{"compound": "bond-breaking attack by water, assisted by H2NCH2CH2NH2, on the Si–O bond of the low-k SiOCH model cluster Si(CH3)(OH)2–OSiH3 in the aqueous phase", "system": "plus 3 explicit H2O, etchant conc. 1 M, proceeding associatively", "method": "LC-ωPBE-D3(BJ)/SMD//B3LYP-D4", "remark": "this method missed its lab check", "maximum Gibbs energy rise from the reactants or any minimum to a later transition state at 25 °C [kJ/mol]": 62.2, "log10 k (Eyring, per bond, k in s⁻¹, 25 °C, 1 M etchant)": 1.9}
{"compound": "oxidation of Si(GeH3)2(OH)-SiH3 (a cluster analogue of SiGe) at its Si-Si linkage by H2O2 in aqueous media", "system": "explicit solvation by 3 extra waters, 1 molar etchant, oxidation in more than one elementary step", "method": "LC-ωPBE-D3(BJ)/SMD//B3LYP-D4", "remark": "this method missed its lab check", "maximum Gibbs energy rise from the reactants or any minimum to a later transition state at 25 °C [kJ/mol]": 135.0, "log10 k (Eyring, per bond, k in s⁻¹, 25 °C, 1 M etchant)": -10.9}
{"compound": "hydrolytic P–O scission by H3O⁺(aq) in PO(OH)2-OSi(OH)3 (PSG cluster model)", "system": "plus 3 explicit H2O, etchant conc. 1 M, proceeding associatively", "method": "ωB97M-V/SMD//B3LYP-D4", "remark": "this method missed its lab check; probably too high, as the hydronium must stay beside the bond", "maximum Gibbs energy rise from the reactants or any minimum to a later transition state at 25 °C [kJ/mol]": 123.3, "log10 k (Eyring, per bond, k in s⁻¹, 25 °C, 1 M etchant)": -8.8, "log10 of the dilute-limit bimolecular TST rate constant per bond in M⁻¹ s⁻¹ at 25 °C": -8.8}
{"compound": "cleavage of the Si-H bond in Si(OH)2F-H by aqueous F⁻", "system": "plus 3 explicit H2O, etchant conc. 1 M, proceeding associatively", "method": "PBE0-D3(BJ)/SMD//B3LYP-D4", "remark": "this method missed its lab check", "maximum Gibbs energy rise from the reactants or any minimum to a later transition state at 25 °C [kJ/mol]": 68.0, "log10 k (Eyring, per bond, k in s⁻¹, 25 °C, 1 M etchant)": 0.9}
{"compound": "Ge–H bond cleavage by H2O in the GeH(SiH3)(OH)–H cluster model of SiGe in aqueous solution", "system": "+3 explicit H2O, pure H2O, direct, no adduct", "method": "r2SCAN-D4/SMD//B3LYP-D4", "remark": "this method missed its lab check; ωB97M-V's barriers for Ge and SiGe are far above those from measured etch rates", "maximum Gibbs energy rise from the reactants or any minimum to a later transition state at 25 °C [kJ/mol]": 134.6, "decadic logarithm of the Eyring–Polanyi rate per bond in s⁻¹ at 25 °C in neat water": -10.8}
{"compound": "HF-promoted aqueous Si–Br hydrolysis in Si(SiH3)3–Br (a model cluster for Si after halogen etching)", "system": "plus 3 explicit H2O, etchant conc. 1 M, proceeding associatively", "method": "LC-ωPBE-D3(BJ)/SMD//B3LYP-D4", "remark": "this method missed its lab check; rough, as its top isn't a saddle", "effective activation Gibbs energy at 25 °C (maximum rise above the lowest preceding minimum, reactants and off-path minima included) [kJ/mol]": 42.0, "log10 k (Eyring, per bond, k in s⁻¹, 25 °C, 1 M etchant)": 5.4}
{"compound": "the aqueous cleavage of the Si-O bond of SiF2-O in the ring SiF2O(SiH2O)2 (a cluster model of strained SiO2) by F⁻", "system": "3 further explicit waters, etchant at 1 mol/L, associative path", "method": "PBE0-D3(BJ)/SMD//B3LYP-D4", "remark": "this method missed its lab check", "maximum Gibbs energy rise from the reactants or any minimum to a later transition state at 25 °C [kJ/mol]": 33.2, "log10 k (Eyring, per bond, k in s⁻¹, 25 °C, 1 M etchant)": 7.0}
{"compound": "reaction in water of the H2F3⁻ anion with the silicon nitride model compound Si(NH2)2(OH)-NHSiH3 to break the Si–N bond", "system": "3 extra explicit H2O, [etchant] = 1 M, associative alternative to the lowest pathway found", "method": "ωB97M-V/SMD//B3LYP-D4", "remark": "this method missed its lab check; ωB97M-V's Si-N barriers are far below those from measured etch rates", "maximum Gibbs energy rise from the reactants or any minimum to a later transition state at 25 °C [kJ/mol]": 49.7}
{"compound": "reaction in water of the OH⁻ anion with the silicon nitride model compound Si(NH2)(OH)2-NHSiH3 to break the Si–N bond", "system": "plus 3 explicit H2O, etchant conc. 1 M, proceeding associatively", "method": "ωB97M-V/SMD//B3LYP-D4", "remark": "this method missed its lab check; probably overstates the barrier, as another protonated group would leave first; ωB97M-V's Si-N barriers are far below those from measured etch rates", "maximum Gibbs energy rise from the reactants or any minimum to a later transition state at 25 °C [kJ/mol]": 46.5, "log10 k (Eyring, per bond, k in s⁻¹, 25 °C, 1 M etchant)": 4.6}
{"compound": "the aqueous oxidation of the Ge-Si bond of Ge(SiH3)(OH)2-SiH3 (a cluster model of SiGe) by HO2⁻", "system": "3 further explicit waters, etchant at 1 mol/L, an alternative to the lowest path found, multistep oxidation", "method": "ωB97M-V/C-PCM//B3LYP-D4", "remark": "this method missed its lab check; ωB97M-V's barriers for Ge and SiGe are far above those from measured etch rates", "maximum Gibbs energy rise from the reactants or any minimum to a later transition state at 25 °C [kJ/mol]": 19.1}
{"compound": "the aqueous cleavage of the Si-C bond of Si(OH)3-CH3 (a cluster model of a low-k organosilicate) by two HF", "system": "3 further explicit waters, etchant at 1 mol/L, its parts already together, associative path", "method": "r2SCAN-D4/SMD//B3LYP-D4", "remark": "this method missed its lab check", "maximum Gibbs energy rise from the reactants or any minimum to a later transition state at 25 °C [kJ/mol]": 146.9, "decadic logarithm of the Eyring–Polanyi rate per bond in s⁻¹ at 25 °C with the pre-formed etchant complex at 1 mol dm⁻³": -12.9}
{"compound": "cleavage of the Si–Si bond in the Si cluster model Si(SiH3)(OH)F-SiH3 by aqueous HF2⁻", "system": "3 extra explicit H2O, [etchant] = 1 M, associative alternative to the lowest pathway found", "method": "LC-ωPBE-D3(BJ)/SMD//B3LYP-D4", "remark": "this method missed its lab check", "maximum Gibbs energy rise from the reactants or any minimum to a later transition state at 25 °C [kJ/mol]": 76.9}
{"compound": "the aqueous cleavage of the Zr-N bond of Zr(OH)3-NH2 (a cluster model of the oxidised surface of a nitride of Zr) by HF with H3O⁺", "system": "3 further explicit waters, etchant at 1 mol/L, its parts already together, a path on which the metal first binds the new group", "method": "r2SCAN-D4/SMD//B3LYP-D4", "remark": "this method missed its lab check; the metal has fewer neighbors than in many solids, so may react far more easily than its film; the metal may hold too few waters; ωB97M-V's barriers on metals are below measured ones", "maximum Gibbs energy rise from the reactants or any minimum to a later transition state at 25 °C [kJ/mol]": 43.5, "decadic logarithm of the Eyring–Polanyi rate per bond in s⁻¹ at 25 °C with the pre-formed etchant complex at 1 mol dm⁻³": 5.2}
{"compound": "the aqueous cleavage of the Si-Si bond of Si(OH)2F-SiH3 (a cluster model of silicon) by F⁻", "system": "3 further explicit waters, etchant at 1 mol/L, associative path", "method": "r2SCAN-D4/SMD//B3LYP-D4", "remark": "this method missed its lab check", "maximum Gibbs energy rise from the reactants or any minimum to a later transition state at 25 °C [kJ/mol]": 51.1, "log10 k (Eyring, per bond, k in s⁻¹, 25 °C, 1 M etchant)": 3.8}
{"compound": "Si-Sn bond oxidation in SiGeSn (modeled as a SiF3-SnH3 cluster) by peracetic acid (PAA) in aqueous solution", "system": "explicit solvation by 3 extra waters, 1 molar etchant, oxidation in more than one elementary step", "method": "LC-ωPBE-D3(BJ)/SMD//B3LYP-D4", "remark": "this method missed its lab check", "maximum Gibbs energy rise from the reactants or any minimum to a later transition state at 25 °C [kJ/mol]": 54.6, "log10 k (Eyring, per bond, k in s⁻¹, 25 °C, 1 M etchant)": 3.2}
{"compound": "reaction in which water breaks the Si-Cl bond of aqueous Si(OH)3-Cl", "system": "extra explicit H2O: 3, medium: pure water, mechanism: associative", "method": "ωB97M-V/SMD//B3LYP-D4", "remark": "this method missed its lab check", "maximum Gibbs energy rise from the reactants or any minimum to a later transition state at 25 °C [kJ/mol]": 39.2, "decadic logarithm of the Eyring–Polanyi rate per bond in s⁻¹ at 25 °C in neat water": 5.9}